Calculated properties

Compound  Case  Functional  Post-adsorption work function φ [eV]
adsorbate-free Ru(0001)  intact adsorbed EtCOOH, adsorption density 0.99 nm⁻²  r²SCAN on r²SCAN+rVV10 geometries  4.07